First-principles data

| formula | space group | case | method | remark | result |
|---|---|---|---|---|---|
| Al2Lu | Fd-3m | Lu on Al's site | r²SCAN | - | Ω_rel (supercell size: 192 sites) 17.0 Å^3; distance from the point-defect atom to the closest aluminum atom 2.81 Å |
| fragmentation of SiHOCH(CH2N(CH3)2)(CH3) adsorbed on Cu(111) into the surface species SiH and 1-(dimethylamino)propan-2-olate | - | dmap: 1-dimethylamino-2-propoxide | RPBE//rev-vdW-DF2 | - | E_TS − E_IS, with the adsorbed reactant as initial state 1.43 eV |
| tin cluster (n = 6) on a bare TaN(100) substrate in the distorted cubic phase | - | lowest total energy among the structures sampled, no cluster-surface reaction | GGA-PBEsol | the same calculation in r2SCAN+rVV10 missed its lab check; the program warned about an electronic state; a soft, vacancy-free slab, unlike the real crystal | E_b = (E_slab + n E_atom − E_cluster/slab)/n 3.64 eV |
| a-SiCN:H with 39 at.% H (modeled as Si36N22C28H54) | - | reaction Si-N + NH3 → Si-NH2 + H-N of one molecule with one Si-N bond, lowest identified by screening such bonds | rev-vdW-DF2 on r2SCAN+rVV10 geometries | barely checked against measurements; the glass is a bond-switching model; probably about 0.2 eV too low, to judge by coupled cluster on molecules | barrier height ΔE‡ relative to the infinitely separated molecule and glass 0.78 eV |
| (101) surface of α-cristobalite SiO2 with a single-silanol density of 4.9 nm⁻² | - | Hf atom (in C5H7HfO2; bonded to 2 O and 5 C, and to O of the surface) of the adsorbed product of the step O-Hf(C5H5)(NMe2)(OH)* + H2O → O-Hf(C5H5)(OH)2* + HNMe2 (earlier: HfCp(NMe2)3 binds at O-H and loses NMe2 as HNMe2, then H2O replaces the grafted group's NMe2 with OH, releasing HNMe2), adsorbed at an areal density of 0.61/nm² | HSE06 ΔSCF on r2SCAN+rVV10 geometries | its lab check passed, but had no case like this; its calibration, in a metal, may not carry over; the product may have lower forms; less sure for a transition metal in a compound | Hf 4f7/2 XPS peak position on a binding-energy scale zeroed at the adsorbate-free surface's vacuum level and calibrated with one measured line 22.32 eV |
| bare Al(111) surface | - | O atom (bonded to 3 Al of the surface; one of 3 alike) of reacted O3 (split into 3 × O (on Al)), adsorbed at an areal density of 0.91/nm² | r2SCAN+rVV10 | other products may be lower | closest O–Al contact distance to the surface 1.82 Å; max. O-Al bond length (adsorbate-substrate) 1.83 Å; vertical distance above the highest heavy atom of the adsorbate-free surface 0.8 Å |
| oxygen-vacancy–nitrogen complex near the interface of an amorphous HfO2 film on amorphous In3GaZn2O8 | - | distance from interface 1 into the amorphous In3GaZn2O8: 2.9 Å | HSE | one site in one model; the glass itself may hold the carrier; this method missed its lab check | (+2/-1) charge transition level above the VBM of amorphous In3GaZn2O8 1.53 eV |
| baddeleyite-type HfO2 | - | substitutional calcium impurity at the hafnium site (Ca_Hf), M_tot = 0 μ_B at q = 0, M_tot = 1 μ_B at q = -1, metastable state at q = -1 | HSE | one charge is never the lowest (negative U) | ΔQ (0/-1) 7.29 amu^½ Å; maximum ionic displacement between the 0 and -1 charge states 1.20 Å |
| B2 RuAl | Pm-3m | r2SCAN structure | r2SCAN + Boltzmann transport with a constant mean free path | not checked against measurements | transverse orbital magnetoresistance Δρ/ρ at Bλ = 100 T nm (averaged over three axes) 0.44 %; transverse orbital magnetoresistance Δρ/ρ at Bλ = 1000 T nm (averaged over three axes) 14 %; three-axis-averaged longitudinal orbital magnetoresistance at Bλ = 100 T·nm 0.11 %; three-axis-averaged longitudinal orbital magnetoresistance at Bλ = 1000 T·nm 2.3 % |
| a-InGaZnO4 cooled at a rate of 3 × 10¹² K/s | - | In atom (bonded to 5 O and 1 H; to 6 O without the defect; 2.04 Å from the defect) at an O vacancy holding one H (charge +1; as H on metal; the missing O was bonded to 3 In; nearest metals In at 1.9 Å, In at 2.2 Å, In at 2.3 Å, Ga at 2.9 Å and Ga at 3.5 Å) | r²SCAN | such values missed their lab check, which had only other elements; a learned potential made the glass | ¹¹⁵In nuclear quadrupole coupling constant (C_Q) 217 MHz; electric field gradient asymmetry parameter 0.12 |
| the second transition state in the aqueous cleavage of the Si-C bond of SiF3-CH3 (a cluster model of a low-k organosilicate) by HF | - | 1 further explicit water, etchant at 1 mol/L, associative path; at this point: Si-O forms, Si-C breaks and H transfer | ωB97M-V/SMD//B3LYP-D4 | - | Wiberg index of the scissile Si–C bond to the leaving group 0.48; intrinsic atomic orbital (IAO) charge on the Si center 2.03 e; IAO charge on the leaving C -0.90 e |
| the gas-phase dissociative electron attachment e⁻ + CF3CH=CHCF3 → CF3CHCH⁻ + CF3 | - | parent molecule: (E)-1,1,1,4,4,4-hexafluoro-2-butene | CCSD(T)//ωB97X-D3(BJ) | not checked against measurements | thermochemical threshold E_th(0 K) 3.07 eV |
| Mn adatom on a free-standing 1T-ZrS2 monolayer containing a single top-layer S vacancy | - | transition state for permeation through the layer | r2SCAN+rVV10 | the spin state depends on the k-mesh | local magnetic moment on the Mn atom from Hirshfeld partitioning 3.98 Bohr magnetons; M_tot 3 Bohr magnetons |
| ZrSiO4 | I41/amd | Er on Zr's site | r²SCAN | - | Q_Bader(Er), q = -1 2.27 e |
| amorphous mixed oxide of indium, gallium and zinc in the atomic proportions 1:1:4 | - | O atom (neighbours Ga at 1.83 Å (which has 5 O), Zn at 1.95 Å (4 O), In at 2.06 Å (6 O)), pristine structure from quench run 3, 1 eV line broadening, absolute energy scale set by the measured peak of ZnO | r2SCAN with a full core hole | not checked against measurements; a learned potential made the glass | oxygen K-edge photoabsorption cross section at peak 1 of 3 1.15 Mb; O K-edge XAS peak cross-section (peak 2 of 3) 0.76 Mb; O K-edge NEXAFS cross section at the 3rd of 3 maxima 0.46 Mb |
| reaction of gaseous TiBr4 with 7/6 Al(CH3)3(g) to give solid TiAl, 1/6 AlBr3(g) and 7/2 CH3Br(g) | - | - | rev-vdW-DF2 | this method missed its lab check, putting depositions too far uphill | ΔE_rxn (electronic) 3.87 eV; Gibbs reaction energy at 200 °C, all gases at 1 bar each 3.31 eV; Gibbs reaction energy at 300 °C, all gases at 1 bar each 3.19 eV; Gibbs reaction energy at 400 °C, all gases at 1 bar each 3.07 eV |